r²SCAN+rVV10 predicts that ZnMe2 adsorbed on Si(100)-(2×1), with one Cl on each dimer atom (coverage 0.85 per nm², intact) (remark: at best metastable, as a reacted form is lower in r2SCAN+rVV10) has a shortest nonbonded distance from adsorbate Zn to surface Cl of 3.31 Å.